Q: What does HSE06 on r²SCAN+rVV10 geometries give for antipolar orthorhombic (Pbca) ZrO2 with Ga on 6.25% of the cation sites and compensating vacancies on 1.56% of the O sites (clamped to the polar phase's (111) plane at -1% biaxial strain, in its own lowest orientation, one quasi-random Zr30Ga2O63 cell) (remark: not checked against measurements)?
A: The theoretical bandgap (counting any defect levels) is 5.09 eV.

Task: estimate the r²SCAN+rVV10 result for a Janus MoSSe homobilayer with atomic sequence S-Mo-Se-Se-Mo-S and stacking sequence AbA BcB from bottom to top (layers pressed together at 4 GPa, registry given from bottom to top, anions as capital letters) (remark: not checked against measurements).
Answer: theoretical bandgap 1.21 eV

Q: What does HSE06 give for vacancy-compensated HfO₂:Y (space group P42/nmc, 6.25 at.% Y on a cation basis, 1.56% of O sites empty, dopants successively filling neighboring cation planes ⊥ b of the polar phase) (Hf₃₀Y₂O₆₃ cell at its equilibrium lattice parameters) (remark: not checked against measurements; the tetragonal cell is distorted, and is tetragonal only on average)?
A: The theoretical bandgap (counting any defect levels) is 5.94 eV.

Q: What does PBEsol give for polar orthorhombic (space group No. 29) Hf₀.₅Zr₀.₅O₂ with Mg on 3.12% of cation sites, compensating V_O on 1.56% and uncompensated V_O on 1.56% of O sites (zero external stress, random alloy modelled by one Zr₁₆Hf₁₅MgO₆₂ SQS) (remark: not checked against measurements)?
A: The theoretical bandgap (counting any defect levels) is 1.41 eV.